Calculated properties

At the HSE06+SOC level, In0.3125Al0.6875N/Al0.1875Ga0.8125N on GaN(0001) shows a conduction band lineup (second layer measured from the first layer) of 0.403 eV and a theoretical band gap of the second layer of 3.57 eV.
At the r2SCAN+rVV10 level, HfSiO4(100) [I41/amd] covered by SrGd2O4(100) [Pnma] shows an interfacial work of separation of 1.14 J m⁻², a minimum interfacial distance of 2.10 angstrom and an interfacial dipole shift of -3.02 eV.
According to r2SCAN, TlInO2(OH)2 (space group Pm) has a ΔE_f of -1.23 eV/atom.
At the r2SCAN level, Hf5Ti4 (space group P63/mcm) shows a maximum on-site magnetic moment of 0.54 Bohr magnetons, a volume magnetization μ_0M of 0.00 T, a magnitude of the spin polarisation P at the Fermi energy of 0.00 % and an energy change from FM to the most stable non-FM ordering of -5 meV per magnetic atom.
According to r2SCAN, Na7CuTa4Sb4O24 (space group P-4) has a B_0 of 160 GPa.
According to r2SCAN+rVV10 with HSE06 band edges, SiS2(110) [Ibam]/Ge(100) [Fd-3m], coincidence cell 2 has a valence band lineup (film measured from the substrate) of -2.96 eV and a conduction band lineup (film measured from the substrate) of 0.248 eV.
At the r2SCAN+rVV10 with HSE06 band edges level, the Sn(110) [I41/amd]/Cu3PSe4(110) [Pmn21] contact (remark: this method failed a lab check: a barrier's change between two metals on one substrate) shows an electron Schottky barrier of 0.568 eV and a hole Schottky barrier of 0.504 eV.
At the r2SCAN+rVV10 level, AlN(0001)B [P63mc] covered by Ho(0001) [P63/mmc], coincidence cell 2 (remark: this method failed a lab check: work of separation) shows an interfacial work of separation of 3.69 J m⁻².